DFT results

formula & space group & method & calculated energy band gap [eV] \\
\hline
Cs₅Bi₂At & I4/mcm & r2SCAN+rVV10 & 0.6 \\
Sr₂ZnBr₆ & P2₁/c & HSE06 & 4.9 \\
TlMoO₂F₃ & Imma & HSE06 & 4.3 \\
NaCaBeCl5 & C2/c & HSE06 & 6.8 \\
YIrPO & P4/nmm & HSE06 & 0.0 \\
Ag₄Sn₂Se₅ & R-3m & HSE06 & 0.0 \\
Mn₂C & Pnnm & r2SCAN & 0.0 \\
KTlCO₃ & C2/c & HSE06 & 4.5 \\
AgBiW₂O₈ & C2/m & HSE06 & 3.9 \\
Ag₃AmF₈ & C2/m & HSE06 & 0.9 \\
TlCrO₄Br & C2/m & HSE06 & 2.5 \\
Sc6C3S2 & C2/m & r2SCAN & 0.0 \\